{"formula": "Ba3Al2Sn2", "sg": "No. 71", "xc": "HSE06", "DOS within ~0.2 eV of E_F [states/eV per atom]": 0.291}
{"formula": "RhNi2Zn3", "sg": "No. 123", "case": "(101) surface plane, 5.5-Å-thick slab", "xc": "HSE06", "DOS within ~0.2 eV of E_F [states/eV per atom]": 0.320}